First-principles data

LiPuF4 in I41/a was studied in r²SCAN, where its shortest Li–F bond length equals 1.90 angstrom and its shortest Pu–F bond length equals 2.37 angstrom.

Within r²SCAN, Sc2ZrAu3 in P2/m is found to have a shortest Sc–Au bond length of 2.86 angstrom and a shortest Zr–Au bond length of 2.97 angstrom.

LaIn in Pmma was studied in r²SCAN, where its NN In–In separation equals 3.29 angstrom and its shortest La–In bond length equals 3.40 angstrom.

Within r²SCAN, Ca6Ag5Ga in Cmmm is found to have a shortest Ca–Ga bond length of 3.15 angstrom and a shortest Ca–Ag bond length of 3.16 angstrom.